When the TiVC2(10-10) surface (space group R-3m, No. 166) (5.2 Å film) is calculated with PBE, the surface energy is 3.65 J/m².

We ran r2SCAN on a Na dopant on a Hf site in C15 HfW2 (1 in 8) and found that its substitution energy is 4.86 eV.

When a freestanding sheet of kawazulite (Bi2SeTe2) (2 layers) is calculated with r2SCAN+D3(BJ), the calculated band gap is 0.83 eV. Experimentally, bulk Bi2SeTe2 (R-3m) has a band gap of 0.29 eV (maximum of Bi2Te3-Bi2Se3 solid solutions, near this composition).

When Cu substituting for Zn (site 2 of 2) in MgZn4O5 (space group I4/mmm) (1 in 20) is calculated with PBEsol (remark: doubtful), the calculated widest gap near the Fermi level is 0.221 eV. Experimentally, Zn0.8Mg0.2O (alloy, wurtzite, P63mc) has an optical gap of 3.75 eV (film, 300 K, nominal composition, Mg fraction 0.1725 by EDX, Tauc plot of absorption).